Calculated properties

When geikielite (MgO3Ti) (-3.6% uniaxial strain along [1-100]) is calculated with N12, the calculated smallest direct gap is 3.406 eV. In experiments on unstrained MgO3Ti (geikielite, R-3), the band gap is 3.7 eV. We ran r2SCAN on cubic AgGaSr2 [Fm-3m, no. 225] and found that its density is 4.974 g/cm³, its mean distance to the nearest neighbour is 3.370 Å, its lattice constant a is 7.782 Å and its mean distance from the Ga site to its 8 nearest neighbours is 3.370 Å. When orthorhombic AlSc2Si [Pmma, no. 51] is calculated with r2SCAN, the energy of formation is -0.5 eV per atom. When orthorhombic Ag2GeS2Te [Cmc2_1, no. 36] is calculated with LDA (remark: without LO-TO splitting), the top optical phonon is 388 cm⁻¹. When rhombohedral Al4Ga3N7 [R3m, no. 160] is calculated with OFR2, the hole mass (harmonic mean over directions) is 0.654 m_e. When monoclinic Cu3GaO6Sc2 [C2/m, no. 12] is calculated with PET-MAD-S 1.6 (machine-learned potential), the transverse speed of sound in a polycrystal is 3.220 km/s and the elastic Debye temperature is 468.7 K. We ran PBEsol on monoclinic Au2GaInSe2Te2 [C2, no. 5] and found that its energy of formation is -0.2 eV per atom. We ran r2SCAN on hexagonal NiSn [P6_3/mmc, no. 194] (+0.75% uniaxial strain along [0001]) and found that its density of states within about 0.2 eV of the Fermi level is 0.502 states/eV per atom, its mean Fermi velocity is 7.267 10⁵ m/s, its energy relative to the unstrained cell is 0.388 meV/atom and its uniaxial stress, positive in tension is 1.022 GPa. We ran r2SCAN+D3(BJ) on cubic CaF6Th [Fm-3m, no. 225] and found that its volume is 23 Å³ per atom. When ZrSiC2 [R3m] is calculated with r2SCAN, the hole mass (harmonic mean over directions) is 0.820 m_e. When cubic AlNi2Ti [Fm-3m, no. 225] is calculated with r2SCAN (remark: without LO-TO splitting), the top optical phonon is 331 cm⁻¹. When monoclinic C2HfTa2 [C2/m, no. 12] is calculated with PBEsol, the density of states within about 0.4 eV of the Fermi level is 0.314 states/eV per atom and the highest zone-centre vibration of the computed cell is 719.2 cm⁻¹. We ran LDA on SrPt2ZnGa [I-4m2] and found that its volume is 19 Å³ per atom. We ran SevenNet-l3i5 (machine-learned potential) on tetragonal Pd4Ru2Sc3Zr3 [I4/mmm, no. 139] (+0.8% biaxial strain in the (110) plane) and found that its volume is 18 Å³ per atom. When Cu3Si [I4/mmm] is calculated with r2SCAN, the resistivity at 300 K is 6 μΩ cm. Experiment gives Cu3Si (phase not stated) a resistivity of 53 μΩ cm (film, 293 K). We ran r2SCAN on orthorhombic Hg3MgS2Te2 [Amm2, no. 38] and found that its volume is 30 Å³ per atom.